{"formula": "dipalladium silicide", "sg": "P-62m", "case": "r2SCAN structure", "xc": "HSE06 + Boltzmann transport with a constant mean free path", "remark": "not checked against measurements", "transverse orbital magnetoresistance Δρ/ρ (averaged over three axes, with field times mean free path at 100 T nm) [%]": 1.8, "transverse orbital magnetoresistance Δρ/ρ (averaged over three axes, with field times mean free path at 1000 T nm) [%]": 50, "longitudinal orbital magnetoresistance Δρ/ρ (averaged over three axes, with field times mean free path at 100 T nm) [%]": 0.54, "longitudinal orbital magnetoresistance Δρ/ρ (averaged over three axes, with field times mean free path at 1000 T nm) [%]": 11}